We ran r2SCAN+rVV10 on SnMo<sub>2</sub>O<sub>8</sub> (C2, No. 5) (temperature: 300) and found that its lattice thermal conductivity along c at 300 K by the Boltzmann equation in r2SCAN is 1.12 W/(m K).
We ran HSE on Bi4O4TeS (P2/m) (remark: with spin-orbit coupling) and found that its energy above competing phases is 110 meV/atom.
We ran HSE on Rb<sub>2</sub>BeSnTe<sub>4</sub> (C2/c, No. 15) and found that its calculated band gap is 1.1 eV.
When Cs<sub>6</sub>Lu<sub>8</sub>O<sub>12</sub>(O<sub>2</sub>)<sub>3</sub> (P-1, No. 2) is calculated with r2SCAN0, the calculated least direct gap is 4.57 eV and the density is 7.14 g/cm³.